Computed values

## tetragonal Gd1 Mn2 Si2 in No. 139, +0.8% biaxial strain in the (001) plane
SevenNet-l3i5 (machine-learned potential) results
energy relative to the unstrained cell: 1.366 meV/atom
mean in-plane stress, positive in tension: 1.701 GPa

## rhombohedral BaBiO3 in R-3, +1.2% shear strain between [0001] and [11-20]
r²SCAN results
remark: doubtful: the cells may differ in a second way, such as a distortion that only some of them made, so their differences needn't come from the stated change
energy relative to the unstrained cell: -0.274 meV/atom

## anti-CdCl2-type Cs2O, +3% biaxial strain in the (0001) plane
PET-OMat-S (machine-learned potential) results
energy relative to the unstrained cell: 4.636 meV/atom
mean in-plane stress, positive in tension: 0.651 GPa

## Sc3GaAl3N7 in R3m, +2% uniaxial strain along [1-100]
PET-MAD-S 1.6 (machine-learned potential) results
energy relative to the unstrained cell: 4.545 meV/atom
uniaxial stress, positive in tension: 7.263 GPa

## monoclinic As3 Ge2 Hg2 P1 in No. 5, +1% biaxial strain in the (001) plane
SG4 results
energy relative to the unstrained cell: 1.713 meV/atom
mean in-plane stress, positive in tension: 1.194 GPa

## monoclinic Nb1 O10 Ta3 in No. 8, +0.8% biaxial strain in the (001) plane
PET-OMat-S+D3(BJ) (machine-learned potential) results
energy relative to the unstrained cell: 2.622 meV/atom
mean in-plane stress, positive in tension: 3.720 GPa

## hexagonal Ag1 Ba2 Cu1 Sb2 in No. 187, +1% uniaxial strain along [11-20]
r²SCAN results
energy relative to the unstrained cell: 0.762 meV/atom
uniaxial stress, positive in tension: 0.848 GPa

## monoclinic Nb2 Pd1 Ta8 in No. 12, +1.6% uniaxial strain along [010]
SevenNet-0 (machine-learned potential) results
energy relative to the unstrained cell: 0.883 meV/atom
uniaxial stress, positive in tension: 0.956 GPa

## orthorhombic Ag1 Al4 Ir1 Sc2 in No. 38, -0.5% biaxial strain in the (010) plane
MACE-MPA-0 (machine-learned potential) results
energy relative to the unstrained cell: 0.456 meV/atom
mean in-plane stress, positive in tension: -0.834 GPa

## CuGaSnSe4 in I-4, -2% biaxial strain in the (001) plane
r²SCAN results
energy relative to the unstrained cell: 3.900 meV/atom
mean in-plane stress, positive in tension: -1.244 GPa

## Y2Ir6B in Fm-3m, -2% biaxial strain in the (001) plane
PET-MAD-S 1.6 (machine-learned potential) results
energy relative to the unstrained cell: 16.03 meV/atom
mean in-plane stress, positive in tension: -8.691 GPa

## orthorhombic Al2 As1 P1 in No. 31, +2.4% uniaxial strain along [010], other dimensions held
MACE-MPA-0 (machine-learned potential) results
energy relative to the unstrained cell: 5.595 meV/atom
uniaxial stress, positive in tension: 3.361 GPa